First-principles data

crystal & system & theory & remark & result \\
\hline
amorphous indium gallium oxide (In:Ga = 1:5 in atomic ratio) with interstitial hydrogen & 180-atom supercell, sample 8, EF at the CBM, referenced to ½H2 & r2SCAN & a learned potential made the glass; the activation energy is too high, to judge by measurements & sum of the lowest formation energy and the long-range migration barrier, charge +1 0.59 eV \\
gas-phase reaction BCl2(OEt) → BHCl2 + MeCHO & - & transition-state theory on ωB97M(2)//PBE0-D3(BJ) & not checked against measurements & log10[k∞(200 °C)/s⁻¹] -13.5; log10[k∞(300 °C)/s⁻¹] -8.8; log10[k∞(400 °C)/s⁻¹] -5.5 \\